FN3Ta2 [Amm2], partner: Cu(001) by r2SCAN meta-GGA → r²SCAN adhesion energy per unit area on copper (001) 0.11 J/m^2, wetting ratio with the copper (001) surface calculated using the r²SCAN meta-GGA 0.03, r2SCAN interface energy with Cu(001) 1.93 J/m^2